First-principles data

At the DFT-PBE level, rock-salt scandium arsenide (under 2 GPa) shows a near-Fermi-level density of states (DOS, window half-width ≈ 0.2 eV) of 0.137 states/eV per atom, a directionally averaged bare plasma frequency of 2.995 eV and a (ρλ)_avg over directions of 39.86 10⁻¹⁶ Ω m².